Simulation summary

According to r2SCAN, Ca3Pd7Si4 (C2/m) has a bandwidth of hyperbolic dispersion of 0.00 eV and an interband ε_2 averaged over 800–2500 nm of 42.